{"formula": "amorphous InGaZnO4 (a-InGaZnO4)", "case": "O atom (bonded to 1 Ga and 2 Zn; 2.77 Å from the defect) at an O vacancy holding one H (charge -1; as H on metal; the missing O was bonded to 1 In, 1 Ga and 2 Zn; nearest metals Zn at 1.9 Å, Zn at 2.1 Å, In at 2.7 Å, Ga at 2.7 Å and Zn at 3.1 Å)", "xc": "r2SCAN", "remark": "not checked against measurements; a learned potential made the glass; metals trap two of the electrons, and in HSE06 such forms are almost never as stable as charge +1; without the cell's charged background, about 0.2 eV higher per unit of positive charge; with the core hole its sign may differ", "initial-state oxygen 1s core-electron binding energy minus its mean value in the film without defects [eV]": -0.78, "initial-state O 1s core-level binding energy shift relative to the same atom in the defect-free structure [eV]": -0.06}